Simulation summary

HSE06 ΔSCF on r2SCAN+rVV10 geometries gives a surface Hf atom (bonded to 6 O, and to Cl of the adsorbate; 1.9 Å below the adsorbate-free surface's top heavy atom; one of 3 alike) beside reacted GeCl4 (split into Cl3Ge (on Hf and O) and Cl (on Hf)) on hydroxylated m-HfO<sub>2</sub>(-111) slab with 2.3 singly coordinated and 2.3 bridge-bonded OH groups per nm² of surface (at a coverage of 0.76/nm²) (remark: its lab check passed, but had no case like this; its calibration, in a metal, may not carry over; other products may be lower; less sure for a transition metal in a compound) an E<sub>B</sub>(Hf 4f7/2) (adsorbate-free surface E<sub>vac</sub> = 0, calibrated to one experimental line) of 21.40 eV.